DFT results

Bi3Ca2 (Immm) was studied in GGA-PBEsol, where its volume equals 31 Å³/atom.

GaPtTa (F-43m) (+1% uniaxial strain parallel to [110]) was studied in GGA-PBEsol, where its volume equals 18 Å³/atom.